When Pb$_3$ZrHf$_2$O$_9$ (P-3m1, no. 164) is calculated with RPBE (remark: doubtful: it includes the strain energy of another functional's geometry), the formation energy is -2.3 eV per atom.